Calculated properties

CCSD(T)//ωB97X-D3(BJ) predicts that the gas-phase dissociative electron attachment e⁻ + Bi(vinyl)2 → Bi(vinyl)⁻ + C2H3 (remark: not checked against measurements) has a 0 K thermochemical limit for the reaction of 0.96 eV.

PBE0-D3(BJ)//ωB97X-D3(BJ) gives the gas-phase dissociative electron attachment e⁻ + SiF3(SMe) → SiF3 + SMe⁻ (remark: not checked against measurements) a 0 K thermochemical limit for the reaction of 2.18 eV.